With rev-vdW-DF2, we obtain for Ga_Ge (site 1 of 3) in Y2Ni3TiGe4 in No. 21 (site fraction 1/12) a DOS within ~0.4 eV of E_F of 0.533 states/eV per atom.
With GFN1-xTB (tight binding), we obtain for N_C in Ge2C in No. 119 (doped with 10% nitrogen) (remark: doubtful: the average over energy may be far from the value at the Fermi level itself, and can even change the other way) a DOS within ~0.4 eV of E_F of 0.114 states/eV per atom.
With LDA, we obtain for the (100) surface of HfNbPd in P4/nmm (6.8 Å film) a DOS within ~0.2 eV of E_F of 1.034 states/eV per atom.
Calculations on a (10-11)-oriented surface of La6Al7 in No. 166 (d_slab = 14.9 Å) with SOGGA (remark: doubtful: it includes the strain energy of another functional's geometry) yield a surface energy γ of 1.21 J/m².
With r2SCAN, we obtain for Ir_Cu in 2H-ScCuO2 in No. 194 (site fraction 1/8) an energy of substitution of 2.73 eV.
Calculations on Sr4SbTe2Cl in No. 139 with PBEsol+D3(BJ) (remark: doubtful: it includes the strain energy of another functional's geometry) yield an enthalpy of formation of -1.79 eV atom⁻¹.
With r2SCAN, we obtain for a (100)-oriented surface of bismuth indate in No. 33 (d_slab = 8.9 Å) an electron affinity of 3.50 eV.
With PBEsol, we obtain for B_i^{×} in Mg14NiSn in No. 187 (periodic cell with 32 atoms) a DOS within ~0.4 eV of E_F of 0.395 states/eV per atom.
Calculations on BeZn2Hg2Te5 in No. 6 with r2SCAN-L yield an electron band mass of 0.07 mₑ.
With r2SCAN, we obtain for WRh3 in No. 194 a DOS within ~0.4 eV of E_F of 0.685 states/eV per atom.
With HSE06, we obtain for a (010)-oriented surface of TiAu9 in No. 12 (d_slab = 4.0 Å) a WF of 4.77 eV.
With PBEsol, we obtain for the (110) surface of Ti5Co4Cu in P4/mmm (8.3 Å film) a DOS within ~0.2 eV of E_F of 1.026 states/eV per atom and a highest spin magnetic moment among all atomic sites of 0.000 μB.
Calculations on a neutral Zn-on-Ga antisite in AgZnGaSe3 in Cm (36-atom cell, from the pure elements) with HSE06 (remark: doubtful: it includes the strain energy of another functional's geometry) yield a formation enthalpy of 0.66 eV.
Calculations on the (0001) surface of Co2Si3 in P-3m1 (13.9 Å film) with PBEsol+SOC yield a DOS within ~0.2 eV of E_F of 0.418 states/eV per atom, a highest spin magnetic moment among all atomic sites of 0.356 μB and a largest single-atom μ_orb (magnitude) of 0.007 μB.
Calculations on Ga3SiCP2N in No. 6 with MS-B86bl yield a reciprocal of the direction-averaged inverse hole effective mass of 0.391 mₑ and an alloy formation enthalpy from the Pm parent compounds Ga3SiCN3 and Ga3SiCP3 of 81.68 meV/atom.
With DD-RSH-CAM, we obtain for C_O (4-fold site) in indium vanadate-V (site fraction 1/32) (remark: doubtful: the cells may differ in a second way, such as a distortion that only some of them made, so their differences needn't come from the stated change) a calculated largest gap near E_F of 2.929 eV and a calculated HOMO-LUMO energy gap ΔE_HL of 2.929 eV.
Calculations on a (110)-oriented surface of Mg4Sc3Ag in No. 123 (d_slab = 7.4 Å) with r2SCAN yield a WF of 3.86 eV.
With PET-OMat-S (machine-learned potential), we obtain for Pt substituting for Ti in TiS in P63/mmc (1 in 18) an energy of substitution of 3.50 eV.
Calculations on Ti_Al (site 2 of 5) in GaAl5As3Sb3 in No. 6 (site fraction 1/20) with PBEsol+SOC yield a total spin moment per cell of 1.001 μB, a highest spin magnetic moment among all atomic sites of 0.808 μB and a largest single-atom μ_orb (magnitude) of 0.023 μB.
With PBEsol, we obtain for a slab cut parallel to the (001) plane of Sc3Se (≈8 Å thick, Sc → In substitution at the outermost Sc sites) an average nearest-neighbor distance ⟨d_NN⟩ of 2.790 Å, a thickness between the outermost atoms of 7.918 Å and a nearest-neighbour distance from a substitution site to the rest of the slab of 3.117 Å.
With r2SCAN, we obtain for V_La^{×} in La2Rh4AgSb3 in No. 115 (periodic cell with 30 atoms) a mean radial shift ⟨Δr⟩ of the defect's first neighbours (negative if inward) of -0.014 Å and a maximum displacement of a host atom from its unrelaxed position of 0.169 Å.
Calculations on V_Cu^{×} in MgTiCu4 in No. 216 (periodic cell with 24 atoms) with HISS yield a DOS within ~0.4 eV of E_F of 0.450 states/eV per atom.
Calculations on TaSi2C3 in No. 119 with PET-OMAD-S (machine-learned potential) yield an elastic constant C44 of 68.25 GPa, a Voigt-Reuss-Hill Poisson ratio ν_VRH of 0.324, a speed of sound (longitudinal, polycrystalline) of 6.969 km s⁻¹, a polycrystalline transverse sound velocity of 3.555 km s⁻¹ and a θ_D^el of 523.9 K.
With EAM (force field), we obtain for MgAg2Al2 in No. 2 (remark: doubtful: it relaxed to a cell whose proportions differ from the given one's by over 8%) an average volume per atom of 18.3 Å3/atom.